First-principles data

Ni8IrTa2 (#12) by PET-OMat-S (machine-learned potential) -> B0 218 GPa